Simulation summary

We ran HSE on tetragonal Li<sub>2</sub>ZnGeSe<sub>4</sub> (space group I-4) (window: 150 450) and found that its Raman shift of the strongest line from 150 to 450 cm⁻¹ calculated with HSE06 is 211 cm^-1, its HSE06-calculated scattering efficiency S of the strongest Raman band in the 150–450 cm⁻¹ region is 931.4 10⁻⁹ per cm and steradian, its HSE06 Raman efficiency summed over all non-longitudinal modes between 150 and 450 cm⁻¹ is 1575.9 10⁻⁹ per cm and steradian, its Raman area ratio A<sub>peak</sub>/A<sub>total</sub> (strongest peak within 150–450 cm⁻¹ over full spectrum, HSE06) is 40 % and its ω<sub>max</sub>(Γ) in HSE06 without LO-TO splitting is 353 cm^-1.